At the AFQMC level, CdPbF6 (R-3) shows a cohesion energy of 3.422 eV per atom.
According to HSE06 hybrid DFT, AgBa2P (R-3m) (lattice fixed to that of Ba2AgAs) has a computed bandgap of 1.4 eV.